Computed values

Mn4Co8Ge3Si [R-3m] by r2SCAN + spin-orbit coupling => magnetocrystalline anisotropy constant 0.0077 MJ/m³, magneto-crystalline anisotropy energy E_MCA 0.0007 meV per magnetic atom